DFT results

crystal & case & functional & remark & result \\
\hline
anatase (titanium(IV) oxide) & pair made of a missing O atom and a H interstitial (v$_{O}$–H$_{i}$), q = +1 & r2SCAN meta-GGA & such values missed their lab check; the H fills the vacancy & initial-state O 1s binding-energy shift from the perfect crystal (one atom 4.0 Å from the defect's centre) 0.23 eV \\
bare TiN(100) & surface Ti atom (bonded to 5 N, and to P of the adsorbate; 0.1 Å below the adsorbate-free surface's top heavy atom) beside intact adsorbed PH3, coverage 0.86 per nm² & RPBE ΔSCF on r²SCAN+rVV10 geometries & its lab check passed, but had no case like this; its calibration, in a metal, may not carry over & core-level Ti 2p3/2 binding energy (from the Fermi level, calibrated to one measured line) 454.74 eV \\